Simulation summary

- single layer of NbOI$_2$-type NbOI$_2$, fixed-cell homogeneous polarization reversal path at a biaxial strain of +2%: HSE06 on r2SCAN+rVV10 geometries (remark: not checked against measurements; not at this method's own saddle) switching barrier 113.77 meV per 8-atom cell